DFT-r2SCAN gives a La2Pd3Hg5(101) slab (space group No. 72) an E_vac − EF of 3.7 eV. DFT-r2SCAN gives full-Heusler Co2TaSi a G-modulus of 90 GPa and a Young's modulus of elasticity of 240 GPa. DFT-r2SCAN predicts that W9C4 (space group No. 155) has a mass per unit volume of 17.06 g/cm^3, an energy relative to competing phases of 119 meV atom⁻¹, a cohesion energy of 7.85 eV atom⁻¹ and a density of states at the Fermi level of 0.39 per eV per atom. DFT-HSE06 gives RaSrTa2O7 (space group Immm) a calculated lowest direct bandgap of 4.18 eV, a calculated band gap in the presence of spin-orbit coupling of 3.73 eV, a mass per unit volume of 8.04 g/cm^3 and an energy relative to competing phases of -19 meV atom⁻¹. DFT-r2SCAN predicts that FeCoSn2 (space group No. 10) has a mass per unit volume of 8.26 g/cm^3, an energy relative to competing phases of 178 meV atom⁻¹, a cohesion energy of 3.91 eV atom⁻¹ and a density of states at the Fermi level of 0.38 per eV per atom. r2SCAN+rVV10 gives GeSbS3 (space group No. 148) a bulk modulus B of 17 GPa. DFT-r2SCAN gives La2MgO2 (space group I4/mmm) a calculated band gap of 0.0 eV. As measured, ZrO2 (baddeleyite, P21/c) has a formation enthalpy of -1100.6 kJ/mol, or -3.8023 eV/atom. DFT-r2SCAN predicts that zirconium(IV) oxide (space group No. 12) has a formation enthalpy of -3.7 eV atom⁻¹. DFT-r2SCAN gives MgZn2Be2Te5 (space group No. 5) a formation enthalpy of -0.6 eV atom⁻¹. DFT-r2SCAN predicts that Ni2Te (space group No. 164) has a mass per unit volume of 7.68 g/cm^3, an energy relative to competing phases of 8 meV atom⁻¹, a cohesion energy of 3.99 eV atom⁻¹ and a density of states at the Fermi level of 0.61 per eV per atom. DFT-r2SCAN predicts that a ThTiN2(001) slab (space group No. 59) has an E_surf of 1.5 J m-2. DFT-r2SCAN predicts that BiZnNbO6 (space group No. 113) has a calculated band gap of 0.7 eV. r2SCAN+rVV10 gives Ni3CrO4(SeO4)2 (space group P-1) a largest local moment of 1.64 Bohr magnetons, a μ0M of 0.00 T and a magnetic energy difference ΔE = E_other − EFM (lowest-energy other order) of -19 meV per magnetic atom. r2SCAN+rVV10 predicts that a VGaAl2(114) slab (space group No. 139) has an E_vac − EF of 4.4 eV. r2SCAN+rVV10 gives Sr5Ir4As4Cl2F4 (space group I4/mmm) a net magnetization of 0.0 μB/atom. DFT-r2SCAN gives a Li5IrPd4In6(110) slab (space group No. 216) (remark: on (110), C next to Li, H to Ir and Li) a r²SCAN barrier height Eb for dissociative chemisorption of gaseous CH4 of 1.46 eV, a CH4 dissociation barrier relative to the adsorbed molecule at the r2SCAN level of 1.68 eV and an energy of the CH4 dissociation transition state with the r2SCAN functional of 1.46 eV.